Calculated properties

| formula | symmetry | case | experiment | functional | remark | result |
|---|---|---|---|---|---|---|
| Ba4GeTe2 | Pbam | - | - | r2SCAN+rVV10 | - | bulk modulus 25 GPa |
| Y23Fe8SbO48 | P1 | - | - | r2SCAN+U | - | density 5.25 g/cm³; energy above competing phases 31 meV/atom |
| Fe3GaB | C2/m | - | - | r²SCAN | - | shear modulus 78 GPa; Young's modulus 202 GPa |
| Sr3Ge2As4 | P-1 | - | - | GGA-PBEsol | - | bulk modulus 45 GPa |
| NbNiSi | Pnma | (112) slab, no spin | - | r²SCAN | - | work function 4.6 eV |
| rock-salt RbF | Fm-3m | - | band gap = 10.3 eV (rock salt, mostly low-temperature values) | DD-r2SCANH with spin-orbit coupling | - | calculated band gap 11.2 eV |
| K2PbSnBr2Cl4 | P1 | - | - | G0W0 from r2SCAN (with r2SCAN's spin-orbit coupling added) | - | calculated least direct gap by G0W0 with spin-orbit coupling 3.50 eV; calculated excess of the least direct gap over the band gap by G0W0 with spin-orbit coupling 0.00 eV |
| RhIr2S4 | C2/m | - | - | r2SCAN+rVV10 | - | calculated band gap 0.0 eV |
| CsSi3BP4 | P21/m | against: Si | - | G0W0 from r2SCAN | - | calculated band gap by G0W0 2.51 eV |
| Li2SrGeS4 | I-42m | - | band gap = 3.75 eV (tetragonal) | HSE | - | calculated band gap 3.2 eV |
| Tl2ThTe3 | C2/m | (10-1) slab | - | r²SCAN | - | surface energy 0.3 J/m2 |
| CsLa2CuTeSe3 | Cmcm | - | - | r2SCAN+rVV10 | - | bulk modulus 40 GPa |
| NaY14Ga3S12 | Cm | (010) slab | - | r²SCAN | on the NaY4GaS4 side of (010), with the saddle 0.13 eV below the gas | barrier to splitting gaseous NH3 in r2SCAN 0.00 eV |
| Mo3NiPt2 | Cmmm | (131) surface | - | r²SCAN | - | surface energy 2.4 J/m2 |
| SrReO4 | Ama2 | - | - | r²SCAN | - | calculated band gap 0.0 eV |
| PbTe2O7 | P212121 | - | - | r2SCAN+U | - | shear modulus 23 GPa; Young's modulus 62 GPa |
| 9R-silicon carbide | - | (11-20) slab, against: water | SiC (6H, P63mc): electron affinity = 3.8 eV; SiC (cubic, F-43m): ionisation energy = 7 eV (photoemission threshold) | r2SCAN+rVV10 | - | semilocal ionisation energy 6.07 eV; semilocal electron affinity 3.44 eV |
| Ni2Ir3Ga3 | P4/mmm | - | - | r²SCAN | - | bulk modulus 229 GPa |
| MnRhB2 | P21/c | (210) slab | - | r²SCAN | - | surface energy 1.8 J/m2 |
| In2Ga8As9P | P1 | - | - | r2SCAN+rVV10 | - | bulk modulus 73 GPa |
| Hf10SnO21 | P-1 | - | - | GGA-PBEsol | - | energy of formation -3.4 eV/atom |
| double perovskite strontium iron tungstate | - | - | - | r²SCAN | - | energy of formation -2.7 eV/atom |
| thortveitite-type indium germanate | C2/m | - | - | r2SCAN+rVV10 | - | density-of-states mass of the electrons 0.27 mₑ; density-of-states mass of the holes 5.16 mₑ; electrons' least distance to the next band, among the states near their edge 4.49 eV; electron mass in the lightest direction 0.26 mₑ; electron mass in the heaviest direction 0.29 mₑ; distance from the electrons' edge to the other spin's 0.00 eV |
| YPdAu | I4mm | - | - | r²SCAN | with spin-orbit coupling | energy above competing phases 52 meV/atom |